Ca3C3Cl2 in Cmcm, #63; DFT-r2SCAN; density: 2.55 g/cm³; energy above competing phases: -48 meV/atom; cohesive energy: 5.21 eV/atom
Na6Ag7 in R-3m, #166; DFT-r2SCAN; density: 5.20 g/cm³; energy above competing phases: 17 meV/atom; cohesive energy: 2.08 eV/atom; states at Fermi level: 0.30 per eV per atom
FePt2Be in I4/mmm, #139; DFT-r2SCAN; density: 14.51 g/cm³; energy above competing phases: 110 meV/atom; cohesive energy: 5.42 eV/atom; states at Fermi level: 0.22 per eV per atom
Pt5AgSi in P4/mmm; DFT-r2SCAN; density: 16.87 g/cm³; energy above competing phases: 52 meV/atom; cohesive energy: 5.45 eV/atom; states at Fermi level: 0.73 per eV per atom
Nb2Cr2C3 in P4/mmm; DFT-r2SCAN; density: 6.69 g/cm³; energy above competing phases: 173 meV/atom; cohesive energy: 6.30 eV/atom; states at Fermi level: 0.25 per eV per atom
KO3 in I4/mcm, #140; DFT-r2SCAN; density: 2.21 g/cm³; energy above competing phases: 47 meV/atom; cohesive energy: 3.01 eV/atom
Au7Tl2 in R-3m, #166; DFT-r2SCAN; density: 15.58 g/cm³; energy above competing phases: 22 meV/atom; cohesive energy: 3.13 eV/atom; states at Fermi level: 0.48 per eV per atom
Cu6Sn5 in C2/c, #15; DFT-r2SCAN; density: 8.33 g/cm³; energy above competing phases: 19 meV/atom; cohesive energy: 3.59 eV/atom; states at Fermi level: 0.30 per eV per atom [lab value: Cu6Sn5 (η, P63/mmc): density 8.27 g/cm³]
Sb2TeSe2 in C2/m, #12; DFT-r2SCAN; density: 5.61 g/cm³; energy above competing phases: 12 meV/atom; cohesive energy: 2.71 eV/atom
Sc4In2O9 in P-3, #147; DFT-r2SCAN; density: 4.98 g/cm³; energy above competing phases: 22 meV/atom; cohesive energy: 6.26 eV/atom
MoP4 in C2/c, #15; DFT-r2SCAN; density: 4.48 g/cm³; cohesive energy: 4.23 eV/atom; states at Fermi level: 0.06 per eV per atom
Sr2SnO4 in Cmce, #64; DFT-r2SCAN; density: 5.71 g/cm³; energy above competing phases: -10 meV/atom; cohesive energy: 5.24 eV/atom
quaternary Heusler VFeCoAl in F-43m; DFT-r2SCAN; density: 6.80 g/cm³; energy above competing phases: 11 meV/atom; cohesive energy: 4.75 eV/atom; states at Fermi level: 0.35 per eV per atom
Hf2Co12P7 in P-6, #174; DFT-r2SCAN; density: 8.94 g/cm³; energy above competing phases: -36 meV/atom; cohesive energy: 5.14 eV/atom; states at Fermi level: 0.29 per eV per atom
Ca2ZnN2 in I4/mmm; DFT-r2SCAN; density: 3.61 g/cm³; energy above competing phases: -120 meV/atom; cohesive energy: 3.91 eV/atom
LaRhGe2 in Cmcm, #63; r2SCAN+rVV10; density: 7.85 g/cm³; energy above competing phases: -10 meV/atom; cohesive energy: 5.49 eV/atom; states at Fermi level: 0.44 per eV per atom
Zr2CuSi in Pmn21, #31; DFT-r2SCAN; density: 6.35 g/cm³; cohesive energy: 5.59 eV/atom; states at Fermi level: 0.806 per eV per atom
BaCu2S2 in I4/mmm, #139; DFT-r2SCAN; density: 5.71 g/cm³; energy above competing phases: 19 meV/atom; cohesive energy: 4.26 eV/atom
Mg2In in P-62m; DFT-r2SCAN; density: 4.00 g/cm³; energy above competing phases: -7 meV/atom; cohesive energy: 2.07 eV/atom; states at Fermi level: 0.32 per eV per atom
ThB4 in P4/mbm, #127; DFT-r2SCAN; density: 8.42 g/cm³; energy above competing phases: -137 meV/atom; cohesive energy: 6.79 eV/atom; states at Fermi level: 0.21 per eV per atom [lab value: density 8.45 g/cm³ (ThB4 type, theoretical, from lattice), cohesive energy 6.38 eV per atom (tetragonal, atomization energy from thermochemical data at 298 K)]
CaHoNi2As2 in P63/mmc, #194; DFT-r2SCAN; density: 7.05 g/cm³; energy above competing phases: 4 meV/atom; states at Fermi level: 0.38 per eV per atom
KTlSiSe3 in C2/m, #12; DFT-r2SCAN; density: 4.57 g/cm³; energy above competing phases: -6 meV/atom; cohesive energy: 3.39 eV/atom
C54 TiSi2 in Fddd; revTPSS; density: 4.18 g/cm³; states at Fermi level: 0.37 per eV per atom [lab value: density 4.15 g/cm³ (orthorhombic, theoretical density)]
PdSeI in P42/mmc, #131; r2SCAN+rVV10; density: 6.53 g/cm³; energy above competing phases: -6 meV/atom; cohesive energy: 3.15 eV/atom; states at Fermi level: 0.28 per eV per atom